Crystal; Space group; lab value; Method; Theoretical band gap [eV]
YCu8Ga7O16; #12; -; r2SCANh; 2.2
Cd2GeS4; #82; -; HSE06; 2.8
SrAg2SnSe4; #23; -; HSE06; 0.6
Ca2Zr2O5Cl2; #139; -; HSE06; 5.6
chalcopyrite ZnSnAs2; -; band gap 0.7 eV; DD-RSH-CAM with spin-orbit coupling; 0.8
triclinic Mg2V2O7; -; -; HSE06; 4.3
Ba2CdTe3; #62; -; r2SCAN+rVV10; 1.8
PdSbO4; Cmmm; -; HSE06; 0.0
monoclinic AlNbO4; #12; -; HSE06; 4.7
La3Pd4Al7; #12; -; r2SCAN+rVV10; 0.0
BiBr2F; #71; -; G0W0 with spin-orbit coupling; 3.5
Ca3SbBO3; #194; -; DD-RSH-CAM with spin-orbit coupling; 3.3